r2SCAN, of the electrons alone, at long wavelengths gives PbBiO2Cl (space group No. 63) a refractive index of 2.282 and a birefringence of 0.121.
DD-RSH-CAM with spin-orbit coupling gives BeTh2O4Se (space group Pbcm) a calculated excess of the least direct gap over the band gap by DD-RSH-CAM of 0.00 eV.
derived from G₀W₀@r2SCAN gives CsLuZnTe3 (space group No. 63) (start: r²SCAN) a calculated mismatch between the G0W0 gap and 2.3 eV of 0.35 eV.
DFT-r2SCAN predicts that LiPd2H (space group No. 139) has a net moment of 0.00 μB/atom.
the learned potential PET-OMat, at its own relaxed structure and not DFT's gives NdRe5Si3 (space group No. 123) a volume in a learned potential, at its own relaxed structure of 16.51 Å³ per atom, a formation energy in a learned potential, at its own relaxed structures of -0.120 eV per atom and an energy above rivals in a learned potential, at its own relaxed structures of 295 meV per atom.
DFT-PBEsol predicts that ThRu3C (space group No. 221) has a phonon-limited resistivity at 300 K of 10.7 μΩ cm.
r2SCAN+rVV10 gives K2CuSb (space group Cmcm) an energy of formation of -0.39 eV/atom.
BEEF-vdW predicts that Mo2TcB2 (space group No. 127) (compare: mixture) has a formation energy in BEEF-vdW of -0.380 eV per atom, a spread of the formation energy over BEEF-vdW's ensemble of 0.105 eV per atom, a spread of the energy above the mixture of its competing phases of 6 meV per atom and a share of the ensemble in which it lies below the mixture of its competing phases of 0.0 %.
a learned potential, quasi-harmonic to first order, on a structure that the potential relaxed and DFT didn't gives Li2CrO2F (space group No. 164) a mean linear thermal expansion at 300 K by a learned potential of 18.1 10⁻⁶/K, a mean Grüneisen parameter at 300 K by a learned potential of 1.60, a thermal pressure coefficient at 300 K by a learned potential of 5.92 MPa/K, a thermal expansion along a at 300 K by a learned potential of 13.9 10⁻⁶/K, a thermal expansion along b at 300 K by a learned potential of 13.9 10⁻⁶/K and a thermal expansion along c at 300 K by a learned potential of 26.5 10⁻⁶/K.
DFT-r2SCAN gives barium zinc oxysulfide (space group No. 63) a density of 5.33 g/cm³, an energy above competing phases of -22 meV/atom and a cohesive energy of 4.38 eV/atom.
the Bethe-Salpeter equation (on r2SCAN's bands) gives In2ZrCl6 (space group No. 225) a binding energy of the lowest singlet exciton by the Bethe-Salpeter equation of 0.649 eV, a height of the first bright exciton above the lowest singlet of 220 meV, a total oscillator strength of the first bright exciton of 0.60 per nm³ and a height of the lowest singlet exciton above the lowest triplet of 61.5 meV.
DFT-PBEsol gives Li2CaSi3 (space group No. 63) a net moment of 0.00 μB/atom.